Simulation summary

At the PET-OMat-S (machine-learned potential) level, the (110) surface of Ge (space group Ia-3) (7.4 Å film, hydrogen-capped) shows a surface energy referenced to the bulk and molecular H2 of 0.325 J/m^2.
At the PBE level, the (0 1 0) facet of Ge5Si (space group Imm2, no. 44) (slab thickness 12.1 Å, H-passivated) shows a surface energy referenced to the bulk and molecular H2 of 0.355 J/m^2.
At the SevenNet-l3i5 (machine-learned potential) level, the (110) surface of zinc-blende SiGe (space group F-43m) (4.0 Å film, hydrogen-capped) shows a surface energy referenced to the bulk and molecular H2 of 0.219 J/m^2.
At the PBEsol+D3(BJ) level, the (10-10) facet of 2H-silicon carbide (slab thickness 8.0 Å, H-passivated) (remark: doubtful: it includes the strain energy of another functional's geometry) shows a surface energy referenced to the bulk and molecular H2 of 0.327 J/m^2.
According to r²SCAN, the (10-10) surface of SnGe (space group P-3m1) (11.1 Å film, hydrogen-capped) has a surface energy referenced to the bulk and molecular H2 of 0.196 J/m^2.
At the LDA level, the (100) surface of SiSn (space group Imm2) (4.2 Å film, hydrogen-capped) (remark: doubtful: it includes the strain energy of another functional's geometry) shows a surface energy referenced to the bulk and molecular H2 of 0.095 J/m^2.
According to r²SCAN, the (11-20) surface of Sn2GeSi (space group P3m1) (4.2 Å film, hydrogen-capped) has a surface energy referenced to the bulk and molecular H2 of 0.185 J/m^2.
According to PBEsol, the (11-20) facet of ordered Sn0.25Si0.75 (space group P3m1, no. 156) (slab thickness 4.0 Å, H-passivated) has a surface energy referenced to the bulk and molecular H2 of 0.170 J/m^2.
According to LDA, the (0 0 1) facet of ordered Sn0.25Si0.25Ge0.5 (space group C2/m, no. 12) (slab thickness 21.3 Å, H-passivated) (remark: doubtful: it includes the strain energy of another functional's geometry) has a surface energy referenced to the bulk and molecular H2 of 0.420 J/m^2.
At the PET-MAD-S 1.6 (machine-learned potential) level, the (11-20) facet of ordered Si0.5Ge0.25Sn0.25 (space group R3m, no. 160) (slab thickness 4.1 Å, H-passivated) shows a surface energy referenced to the bulk and molecular H2 of 0.277 J/m^2.
According to PET-OMat-S (machine-learned potential), the (11-20) surface of SnSi2Ge3 (space group P3m1) (6.1 Å film, hydrogen-capped) has a surface energy referenced to the bulk and molecular H2 of 0.133 J/m^2.
At the LAK level, the (0 0 1) facet of diamond cubic silicon (space group Fd-3m, no. 227) (slab thickness 20.5 Å, H-passivated) (remark: doubtful: it includes the strain energy of another functional's geometry) shows a surface energy referenced to the bulk and molecular H2 of 0.366 J/m^2.
According to WC, the (10-11) facet of lonsdaleite (carbon) (space group P6_3/mmc, no. 194) (slab thickness 4.8 Å, H-passivated) (remark: doubtful: it includes the strain energy of another functional's geometry) has a surface energy referenced to the bulk and molecular H2 of -0.934 J/m^2.
At the rev-vdW-DF2 level, the (11-20) facet of Sn2SiGe3 (space group P3m1, no. 156) (slab thickness 4.2 Å, H-passivated) (remark: doubtful: it includes the strain energy of another functional's geometry) shows a surface energy referenced to the bulk and molecular H2 of 0.411 J/m^2.
According to BLYP, the (0 1 0) facet of SnSi2 (space group Imm2, no. 44) (slab thickness 12.3 Å, H-passivated) has a surface energy referenced to the bulk and molecular H2 of 0.115 J/m^2.
According to LDA, the (0 1 0) facet of SnSi5 (space group Imm2, no. 44) (slab thickness 11.9 Å, H-passivated) (remark: doubtful: it includes the strain energy of another functional's geometry) has a surface energy referenced to the bulk and molecular H2 of 0.076 J/m^2.
At the PET-MAD-S 1.6 (machine-learned potential) level, the (1 0 0) facet of Si3Ge2Sn (space group Imm2, no. 44) (slab thickness 4.0 Å, H-passivated) shows a surface energy referenced to the bulk and molecular H2 of 0.326 J/m^2.
At the MACE-MPA-0 (machine-learned potential) level, the (10-10) facet of ordered Ge0.75Sn0.25 (space group P-3m1, no. 164) (slab thickness 14.4 Å, H-passivated) shows a surface energy referenced to the bulk and molecular H2 of 0.245 J/m^2.
At the PBEsol level, the (10-10) facet of wurtzite tin carbide (slab thickness 12.3 Å, H-passivated) shows a surface energy referenced to the bulk and molecular H2 of -0.164 J/m^2.